Formula	Case	Functional	Remark	Spin multiplicity of the lowest electronic state
gaseous IrMeF	name: fluoro(methyl)iridium	ωB97M-V//ωB97X-D3(BJ)	a ground state's spin is unsure	2
gaseous Ir(thd)⁺	cation of: (2,2,6,6-tetramethyl-3,5-heptanedionato)iridium	ωB97M-V//ωB97X-D3(BJ)	-	2